Computed values

Q: What does rev-vdW-DF2//r²SCAN+rVV10 give for the etch step (*Ge)GeHF2 + H2O(g) → *GeH + GeHF2(OH)(g) (H2O breaking the last Ge-Ge back bond) on (111)-oriented germanium in which every top surface atom carries one H atom (1.25 nm² cell) (remark: not checked against measurements)?
A: The adsorption energy before reaction (negative if bound) is -0.26 eV, the reaction energy (from the separated reactants to the separated products) is 0.36 eV, the reaction energy (from the separated reactants to the adsorbed products, before desorption) is 0.18 eV and the desorption energy of the gaseous product is 0.18 eV.

Task: estimate the RPBE//r²SCAN+rVV10 result for the reaction In-O-H* + TiCl4 → In-O-TiCl3* + HCl (next cycle's ligand exchange; following O-H* + InMe3 → O-InMe2* + CH4 and then O-InMe2* + H2O → O-InMe(OH)* + CH4 and then O-InMe(OH)* + H2O → O-In(OH)2* + CH4; the grafted In is bonded to one O and one OH of the surface) on hydroxylated α-cristobalite SiO2(101) (single silanols, 4.9 OH/nm²) (1.63 nm² cell) (remark: not checked against measurements; the starting surface has a lower form).
Answer: adsorption energy before reaction (negative if bound) -0.44 eV and reaction energy (from the separated reactants to the separated products, at the best site found) -0.26 eV

Q: What does r²SCAN+rVV10 give for the reaction Si3H8(g) → SiH(SiH3)2* + H* (dissociative adsorption) at two neighbouring atoms of a step's edge (bare Si and bare Si) on otherwise H-covered Si(001)-(2×1) with SB steps (nonrebonded) (4.73 nm² cell) (remark: not checked against measurements)?
A: The adsorption energy before reaction (negative if bound) is -0.46 eV and the reaction energy (from the separated reactants to the product) is -2.48 eV.

Q: What does ωB97M-V//r²SCAN+rVV10 give for the etch step (*N)2(*NH)SiCl + Cl2(g) → (*N)(*NH)SiCl2 + *NCl (Cl2 breaking the Si-N back bond (to *N)) on β-phase Si3N4(0001) with surface densities of 6.0 nm⁻² for chlorine and 6.0 nm⁻² for NH (1.50 nm² cell) (remark: not checked against measurements)?
A: The adsorption energy before reaction (negative if bound) is -0.17 eV and the reaction energy (from the separated reactants to the product) is 2.80 eV.

Q: What does HSE06-D3(BJ)//r²SCAN+rVV10 give for the ligand transfer F* + AlCl(CH3)2 → CH3* + AlFCl(CH3), which hands CH3 to a top Al atom (originally bonded to 2 O and 2 F; already with 1 CH3 in place of as many F) on fluorinated α-Al2O3(0001), θ(F) = 10.2 nm⁻² (1.37 nm² cell) (remark: not checked against measurements; the starting surface has a lower form)?
A: The adsorption energy before reaction (negative if bound) is -1.71 eV and the reaction energy (from the separated reactants to the adsorbed products, before desorption) is -0.34 eV.